formula; space group; method; ρ_calc [g/cm3]; energy relative to competing phases [meV/atom]; cohesive energy (E_coh) [eV per atom]; total DOS at the Fermi energy [per eV per atom]
WY2BaTe6; P-1, No. 2; DFT-r2SCAN; 5.72; 81; 4.44; 0.07
CoMn2V3; P-3m1, No. 164; DFT-r2SCAN; 7.45; 67; 4.34; 0.44